Computed values

Crystal	Space group	System	Functional	Computed band gap [eV]
cubic Br3CsPb	#221	biaxially strained by +3% in the (111) plane, cell otherwise fixed	GGA-PBEsol	1.60
CdMgO4Zn2	#156	biaxially strained by +2.25% in the (0001) plane, cell otherwise fixed	GGA-PBE	0.24
rorisite (CaClF)	#129	-	GLLB-SC	9.74
AsGa2InP2	#44	-2.4% uniaxial strain parallel to [100]	GLLB-SC	1.34
TiZr2Ta5Si4	Cmm2	-	revTPSS	0.00
ordered Si2.5Ge0.5N4	#6	-3% uniaxial strain parallel to [100]	GGA-PBEsol	3.78
CGe2Si2Sn	#119	ε_biax = +0.8% in the (001) plane	r²SCAN	0.00
AlGaLu2O6	#12	-	GGA-PBE	3.79
Al3AsP2	#31	-	HSE06@PBE	1.99
SnGeSeTe	Pmn21	-	GW (G0W0 from PBE)	0.51
Ga2InN4Sc	#111	+1% uniaxial strain parallel to [100]	GGA-PBEsol	1.70
Hf2TiVO8	Cm	+3.6% biaxial strain in the (001) plane, other dimensions held	GGA-PBEsol	0.60